hexagonal Co (No. 194) (under [0001] uniaxial tensile stress) was studied in DFT-PBEsol (remark: past the first instability in PBEsol), where its magnetic moment (per 2-atom cell, at 12.5% tensile strain) equals 3.34 μB, its magnetic moment (per 2-atom cell, at 15% tensile strain) equals 3.37 μB, its magnetic moment (per 2-atom cell, at 17.5% tensile strain) equals 3.4 μB, its magnetic moment (per 2-atom cell, at 20% tensile strain) equals 3.43 μB, its magnetic moment (per 2-atom cell, at 22.5% tensile strain) equals 3.46 μB and its magnetic moment (per 2-atom cell, at 25% tensile strain) equals 3.48 μB.